Calculated properties

According to DFT (PBEsol), the band of the in-plane vibration of H bonded to three Ru (the higher in wavenumber of 2 such; one mode per cell) at the reacting site after the step N2H4 → NHNH2* + H* (N2H4 dissociates at a bond to H) on clean Ru(0001) surface (1.0 nm² cell) (remark: not checked against measurements; the product may have lower forms) has an infrared intensity (per cell, field normal to the surface) of 0.1 km/mol.
According to CCSD(T)//ωB97X-D3(BJ), gaseous SeH(SiMe3) (name: hydrido(trimethylsilyl)selenium) (remark: not checked against measurements) has a vertical ionization energy of 8.88 eV and an adiabatic ionization energy of 8.60 eV.
According to transition-state theory on r2SCAN+rVV10, butylphosphonic acid adsorbed on clean Mo(110) surface (1.12 nm² cell) has a Arrhenius activation energy of molecular desorption (250 °C) of 2.01 eV, a log10 of the prefactor of molecular desorption in s⁻¹ (250 °C) of 19.0, a log10 of the rate constant of molecular desorption in s⁻¹ (150 °C) of -4.9, a log10 of the rate constant of molecular desorption in s⁻¹ (250 °C) of -0.3, a log10 of the rate constant of molecular desorption in s⁻¹ (350 °C) of 2.8 and a log10 of the rate constant of molecular desorption in s⁻¹ (450 °C) of 5.0.
According to r2SCAN meta-GGA, a substitutional molybdenum dopant in carbon (Fd-3m) (net spin 1 μB at charge +1 and 2 μB at charge 0) (remark: such energies were too low in their lab check) has a vertical emission energy if radiative (electron capture at charge +1) of 3.94 eV, a vertical photoionization energy (electron release from charge 0) of 4.14 eV, a vertical emission energy if radiative (hole capture at charge 0) of 0.22 eV and a vertical photoionization energy (hole release from charge +1) of 0.42 eV.
According to harmonic transition-state theory on optB88-vdW//rev-vdW-DF2, *AlClI2 → *AlI2 + *Cl on the Al/Sc-terminated Al3Sc(111) facet (remark: the same calculation in rev-vdW-DF2 missed its lab check on barriers) has a log10 of the forward rate constant in s⁻¹ (200 °C) of 9.7, a log10 of the forward rate constant in s⁻¹ (300 °C) of 10.2, a log10 of the forward rate constant in s⁻¹ (400 °C) of 10.6, a log10 of the backward rate constant in s⁻¹ (300 °C, per site at unit coverages) of 10.2 and a log10 of the reaction probability per collision from the gas (300 °C) of 0.0.
According to r2SCAN + one-dimensional multiphonon theory with HSE06 coupling, an interstitial titanium atom in β-trisilicon tetranitride (net spin 1 μB at charge -1 and 0 μB at charge -2) (remark: one charge is never the lowest (negative U); such values missed their lab check badly, and real capture can be far faster) has a direct multiphonon capture cross-section at 300 K (electron capture at charge -1) of 1.4e-17 cm².
According to r2SCAN ΔSCF on r2SCAN+rVV10 geometries, a C atom (bonded to 3 H and Si; one of 3 alike) of intact adsorbed SiMe3Cl on clean RuAl(110) (coverage 1.00 per nm²) (remark: its lab check passed, but had no case like this; at best metastable, as a reacted form is lower; the hole is probably overscreened in this small cell; a charge-transfer final state, so the main line may lie higher) has a core-level C 1s binding energy (from the Fermi level, calibrated to one measured line) of 285.43 eV.
According to scalar-relativistic r2SCAN, a two-atom system of uncharged He and I in free space (lowest electronic state found, head-on collision, by centre-of-mass energy) (remark: not checked against measurements) has a distance of closest approach (at 1 eV) of 1.978 Å, a distance of closest approach (at 3 eV) of 1.636 Å, a distance of closest approach (at 10 eV) of 1.267 Å, a distance of closest approach (at 30 eV) of 0.970 Å, a distance of closest approach (at 100 eV) of 0.699 Å and a distance of closest approach (at 300 eV) of 0.475 Å.
According to CCSD(T)//ωB97X-D3(BJ), the gas-phase dissociation n-C6H14 → nPr + nPr (parent molecule: hexane) (remark: not checked against measurements) has a bond dissociation energy at 0 K of 3.75 eV.
At the DFT (PBEsol) level, Tl substituting for Au at the Σ7 (321)[-111] symmetric tilt grain boundary in fcc Au (one Tl atom per 0.32 nm² of boundary, pulled along its normal at 0 K with the lateral lattice held, 44-site bicrystal 5.1 Å across at its narrowest with boundaries 12 Å apart) (remark: not checked against measurements; the boundary with Tl gave way in part first, so it may depend much on the loading steps) shows a change in the ideal tensile strength from the clean boundary's of -36.1 %.
According to HSE06 hybrid DFT, ruthenium hopping between interstitial positions in bixbyite diindium trioxide (Ia-3) (path: the lowest for long-range travel, charge +2) (remark: a change of spin could lower the barrier; the supercell may bias an open shell's anisotropy; not checked against measurements) has a lowest principal value of the saddle's elastic dipole less the ground state's orientation average (positive if it expands the crystal) of 3.1 eV, a middle principal value of the saddle's elastic dipole less the ground state's orientation average (positive if it expands the crystal) of 12.1 eV and a highest principal value of the saddle's elastic dipole less the ground state's orientation average (positive if it expands the crystal) of 15.5 eV.
According to r2SCAN+rVV10//rev-vdW-DF2, Al(N(CH3)2)2(iPr-amd) adsorbed on Al/Ni-terminated NiAl(110) (iPr-amd: N,N'-diisopropylacetamidinate) (remark: the same calculation in rev-vdW-DF2 missed its lab check) has an adsorption energy (negative if bound) of -2.17 eV and a formation energy (against Al(s), CH4(g), NH3(g) and H2(g)) of 7.97 eV.
According to rev-vdW-DF2, C2H2 adsorbed on the W (110) facet (remark: this method missed its lab check on binding energies) has a harmonic free energy of adsorption at 10 Pa (200 °C) of -3.26 eV, a harmonic free energy of adsorption at 10 Pa (300 °C) of -3.00 eV and a harmonic free energy of adsorption at 10 Pa (400 °C) of -2.74 eV.
At the HSE06 (relaxed in HSE06) + transition-state theory with r2SCAN prefactors level, H at an interstitial site in amorphous In-Ga-Zn oxide (In:Ga:Zn = 10:1:1 at. ratio) (remark: a learned potential made the glass; the activation energy is too high, to judge by measurements) shows a standard deviation over samples of the activation energy of the defect's diffusivity (charge +1, 100 to 400 °C) of 0.20 eV.
According to LAK on r2SCAN geometries, interstitial H (charge 0; as H on metal; nearest metals Zn at 2.0 Å, Ga at 2.3 Å, Ga at 2.5 Å, Zn at 2.6 Å and Zn at 2.7 Å) in amorphous form of InGaZnO4 (remark: not checked against measurements; a learned potential made the glass; the structure isn't a minimum in HSE06; this form is never the stable one in HSE06) has a standard deviation of the whole ESR pattern from In, Ga and H hyperfine splittings of 20.7 mT, a standard deviation of the whole ESR pattern from In, Ga and H hyperfine splittings (without the nucleus that adds most) of 4.4 mT and a participation ratio of the spin (as a share of a cell of about 170 atoms) of 0.027.
According to LC-ωPBE-D3(BJ)/SMD//B3LYP-D4, the aqueous oxidation of the Si-Si bond of SiH(GeH3)(SiH3)-SiH3 (a cluster model of SiGe) by peracetic acid (3 further explicit waters, etchant at 1 mol/L, one-step oxidation) (remark: this method missed its lab check) has a Gibbs energy barrier at 25 °C (largest rise from the reactants or any minimum reached first) of 131.2 kJ/mol and a log10 of the Eyring rate per bond in s⁻¹ (25 °C, 1 mol/L of etchant) of -10.2.
At the ωB97M-V/C-PCM//B3LYP-D4 level, aqueous Si-N scission with OH⁻ as the etching species (Si(CH2SiH3)(OH)2-NHSiH3 cluster for SiCN) (3 further explicit waters, etchant at 1 mol/L, associative path) (remark: this method missed its lab check; the change with temperature is unreliable; ωB97M-V's Si-N barriers are far below those from measured etch rates) shows a log10 of the Eyring rate per bond in s⁻¹ (80 °C, 1 mol/L of etchant) of 1.9.
According to DD-PBE0 on HSE06 geometries, an interstitial tungsten atom in monoclinic hafnium(IV) oxide (P2_1/c) (charge +3, spin 1/2, about C1 symmetry, nucleus: Hf with 7 O at 2.07 to 2.21 Å, 2.85 Å from the atom with the most spin) (remark: hardly checked against measurements for such a metal; the isotropic part lacks core polarization) has an isotropic ¹⁷⁷Hf hyperfine coupling a of -0.85 MHz and an axial ¹⁷⁷Hf hyperfine coupling b (A∥ = a + 2b) of 4.31 MHz.
According to a collision-limit estimate on r2SCAN-D4//PBE0-D3(BJ) with Lindemann falloff, the gas-phase reaction Ir(C2H4)2Cp → Ir(C2H4)2 + Cp (remark: not checked against measurements) has a log10 of an upper bound on the rate constant in s⁻¹ (300 °C, in 100 Pa of N2) of -10.6.
At the harmonic transition-state theory on rev-vdW-DF2 level, the CN(a) → C(a) + N(a) step on a Mo5Si3(110) slab with Si termination (remark: this method missed its lab check on barriers) shows a log10 of the forward rate constant in s⁻¹ (200 °C) of -8.2, a log10 of the forward rate constant in s⁻¹ (300 °C) of -4.6, a log10 of the forward rate constant in s⁻¹ (400 °C) of -2.0 and a log10 of the backward rate constant in s⁻¹ (300 °C, per site at unit coverages) of -3.2.
At the LAK on r2SCAN geometries level, an In atom (bonded to 5 O; to 6 O without the defect; 3.66 Å from the defect) at an O vacancy (charge +2; the missing O was bonded to 1 Ga and 3 Zn; nearest metals Zn at 2.2 Å, Zn at 2.4 Å, Ga at 2.7 Å, Zn at 2.9 Å and In at 3.5 Å) in amorphous oxide with a metal composition of In:Ga:Zn = 1:2:1 (remark: such values missed their lab check, which had only other elements; a learned potential made the glass; the sign means little, as η is near 1) shows a quadrupole coupling C_Q of ¹¹⁵In of -155 MHz.
According to PBEsol + a wind-force scattering model, the jump of one solute Si atom into a neighboring Cu vacancy in Cu (Fm-3m) (2.53 Å jump with fractional vector 0, 0.5, 0.5) (remark: the same calculation in r2SCAN missed its lab check) has an electron-wind coefficient K, the wind's effective charge times the resistivity (negative if pushed along the electron flow) (current along the jump) of -293 μΩ cm.
At the ωB97M-V//ωB97X-D3(BJ) level, the gas-phase dissociative ionization e⁻ + BMe2(StBu) → BMe(StBu)⁺ + CH3 + 2 e⁻ (remark: not checked against measurements) shows a thermochemical threshold energy at 0 K of 10.13 eV.
According to HSE06-D3(BJ)//r2SCAN+rVV10, the reaction O-SiH2(NHtBu)* + H2O + H2O → O-SiH2(OH)* + tBuNH2 + H2O (co-reactant's ligand exchange; following O-H* + SiH2(NHtBu)2 → O-SiH2(NHtBu)* + tBuNH2; the grafted Si is bonded to one O of the surface) on hydroxylated α-cristobalite SiO2(101) with 4.9 single silanols per nm² (1.63 nm² cell) (remark: not checked against measurements) has a co-adsorption energy of both molecules before reaction (negative if bound) of -1.20 eV, a reaction energy (from the separated reactants to the separated products) of -0.09 eV, a reaction energy (from the separated reactants to the separated products, at the best site found) of -0.27 eV, a reaction energy (from the separated reactants to the adsorbed products, before desorption) of -1.26 eV and a desorption energy of both gaseous products of 1.17 eV.
According to scalar-relativistic PBE0, a two-atom system of uncharged Al and Mn in free space (lowest electronic state found, relative to the separate atoms) (remark: not checked against measurements) has an interaction energy (1.6 Å apart) of 4.751 eV, an interaction energy (1.8 Å apart) of 1.814 eV, an interaction energy (2 Å apart) of 0.446 eV and an interaction energy (2.2 Å apart) of -0.200 eV.
At the r2SCAN meta-GGA level, Bi3Ni (Pnma) (r2SCAN structure, axes b < a < c) (remark: without dispersion, so weakly bound layers or chains may lie too far apart) shows a product ρλ of resistivity and mean free path (constant mean free path, along a) of 41.7 ×10⁻¹⁶ Ω m², a product ρλ of resistivity and mean free path (constant mean free path, along b) of 13.2 ×10⁻¹⁶ Ω m², a product ρλ of resistivity and mean free path (constant mean free path, along c) of 33.9 ×10⁻¹⁶ Ω m² and a product ρλ of resistivity and mean free path (constant mean free path, from the conductivity's mean over directions) of 23.2 ×10⁻¹⁶ Ω m².
According to r2SCAN meta-GGA, an In atom (bonded to 6 O at 2.13 to 2.30 Å) in amorphous In-Ga-Zn oxide (In:Ga:Zn = 4:2:3) (defect-free, quenched sample 4) (remark: such values missed their lab check, which had only other elements; a learned potential made the glass) has a quadrupole coupling C_Q of ¹¹⁵In of -187 MHz and a field-gradient asymmetry η of 0.27.
According to HSE06 on r2SCAN geometries, an O atom (bonded to 1 In and 2 Ga at 1.88 to 2.13 Å) in amorphous In-Ga-Zn oxide (In:Ga:Zn = 2:3:1) (defect-free, quenched sample 1) (remark: such values missed their lab check; a learned potential made the glass) has a quadrupole coupling C_Q of ¹⁷O of 5.88 MHz.
At the r2SCAN + Boltzmann transport with a constant mean free path level, PdLiH (P4/mmm) (r2SCAN structure) (remark: not checked against measurements) shows a transverse orbital magnetoresistance Δρ/ρ (averaged over three axes, with field times mean free path at 100 T nm) of 0.18 %, a transverse orbital magnetoresistance Δρ/ρ (averaged over three axes, with field times mean free path at 1000 T nm) of 9.3 %, a longitudinal orbital magnetoresistance Δρ/ρ (averaged over three axes, with field times mean free path at 100 T nm) of 0.014 % and a longitudinal orbital magnetoresistance Δρ/ρ (averaged over three axes, with field times mean free path at 1000 T nm) of 0.79 %.
According to DD-RSH-CAM + a hydrogenic model with r2SCAN's band mass, an interstitial sodium atom in trigonal tellurium (P3_121) (remark: an unsure finite-size correction; a lower state may be missing; spin-orbit coupling matters here, and is left out; this method missed its lab check) has a transition level above valence band (+1/0) of 0.44 eV and a transition level below conduction band (+1/0) of 0.00 eV.
According to binary-encounter-Bethe (BEB) theory on Hartree-Fock orbitals with an ωB97M-V threshold, gaseous GeMe2(OH)2 (name: dihydroxydimethylgermane) (remark: not checked against measurements) has a peak total electron-impact ionization cross section of 12.0 Å² and an electron energy at the peak of the ionization cross section of 81 eV.
At the r2SCAN+rVV10 level, Ru on Hf's site in 1T-HfS2 (P-3m1) shows a Bader charge of the Ru atom (defect charge +1) of 1.08 e, a Bader charge of the Ru atom (defect charge 0) of 1.00 e, a Bader charge of the Ru atom (defect charge -1) of 0.85 e and a Bader charge of the Ru atom (defect charge -2) of 0.66 e.